Computed values

Within r2SCAN, La$_2$CuSi$_3$ [Fmmm] is found to have a second-order elastic constant C$_{11}$ of 202 GPa, a second-order elastic constant C$_{12}$ of 53.7 GPa, a second-order elastic constant C$_{13}$ of 46.9 GPa, a second-order elastic constant C$_{22}$ of 143 GPa, a second-order elastic constant C$_{23}$ of 51.3 GPa and a second-order elastic constant C$_{33}$ of 205 GPa.